Calculated properties

Y2Ge2O7 (yttrium pyrogermanate) (space group C2/c, monoclinic)
functional: PBEsol
remark: doubtful
direction-averaged hole mass mh (harmonic mean): 2.162 m_e

ZrVCu2Si4 (zirconium vanadium copper silicide) (space group P4mm, tetragonal)
functional: PET-OMat-S (machine-learned potential)
heat of formation: -0.39 eV atom⁻¹

Mo-Au compound MoAu2 (space group P6/mmm, hexagonal)
functional: r2SCAN
magnetic moment: 0.30 μB per atom

K2CuAuCl6 (potassium copper gold chloride) (space group I4/mmm, tetragonal)
functional: PBEsol
remark: doubtful: the result may have an error that comes from the set-up or the analysis
R(589 nm): 22.83 %